formula, symmetry, functional, remark, result
rhombohedral Mg2SiGeO6, "R3, No. 146", r²SCAN+rVV10, doubtful, harmonic mean of the directional hole effective masses 2.277 m_0
gamma-titanium aluminide, -, PET-OMAD-S (machine-learned potential), -, V/N 15.8 Å³/atom